Simulation summary

* Ti5MoIr6 (space group Immm, no. 71): DFT-r2SCAN reflectance at 450 nm 58 %, reflectance at 550 nm 59 %, reflectance at 633 nm 59 %, reflectance at 650 nm 59 %
* CaHfO3 (space group Imma, no. 74): DFT-r2SCAN EFG V_zz (Ca) -2.97 ×10²¹ V/m², asymmetry parameter η of the Ca EFG tensor 0.51, unsigned quadrupole coupling constant (QCC) of Ca 2.93 MHz, highest pure quadrupole resonance frequency of calcium 0.610 MHz, EFG V_zz (Hf) -7.07 ×10²¹ V/m², asymmetry parameter η of the Hf EFG tensor 0.17
* MnNi9Si2 (space group P4/mmm, no. 123): DFT-r2SCAN bulk modulus 218 GPa
* Hf4C2As (space group Cmcm, no. 63): DFT-r2SCAN average volume per atom 16 Å³/atom
* Sr2GeSbTe5 (space group Cmc21): r2SCAN+rVV10 density of states at the Fermi energy including spin-orbit interaction 0.17 per eV per atom
* C26H20O4 (space group P-1): r2SCAN+rVV10 hydrostatic pressure coefficient of the energy gap -151 meV/GPa, computed band-gap deformation potential dE_g/d ln V 1.75 eV, computed logarithmic volume derivative of the minimum direct bandgap 1.68 eV, bulk modulus 11.6 GPa
* Nb4VB6 (space group Cmmm, no. 65): DFT-r2SCAN interband part of Im ε(ω) at a photon energy of 0.5 eV 70, interband part of Im ε(ω) at a photon energy of 0.75 eV 38, interband part of Im ε(ω) at a photon energy of 1 eV 34, interband part of Im ε(ω) at a photon energy of 1.25 eV 29, interband part of Im ε(ω) at a photon energy of 1.5 eV 26, interband part of Im ε(ω) at a photon energy of 2 eV 20
* Y2RuAg2 (space group I4/mmm, no. 139): DFT-r2SCAN resistivity–mean free path product along the worst axis 21.6 ×10⁻¹⁶ Ω m²
* Mn2Co3IrGa2 (space group P-4m2): DFT-r2SCAN average volume per atom 12 Å³/atom
* V4NiRu5 (space group P4/mmm, no. 123): DFT-r2SCAN site-projected magnetic moment of Ni -0.48 μB
* Ag2SbAsTe4 (space group P2/m, no. 10): r2SCAN+rVV10 PDOS(E_F) of silver 4d orbitals per eV per atom of Ag 0.068, PDOS(E_F) of antimony 5s orbitals per eV per atom of Sb 0.14, PDOS(E_F) of antimony 5p orbitals per eV per atom of Sb 0.13, PDOS(E_F) of arsenic 4s orbitals per eV per atom of As 0.032, PDOS(E_F) of arsenic 4p orbitals per eV per atom of As 0.26, PDOS(E_F) of tellurium 5s orbitals per eV per atom of Te 0.012
* Li2CuO2F (space group C2/m): r2SCAN + spin-orbit coupling valence-band spin splitting 0.00 meV, spin-splitting parameter α of the valence band 0.00 eV Å, conduction-band spin splitting Δ_c 0.00 meV, conduction-band spin-splitting constant α 0.00 eV Å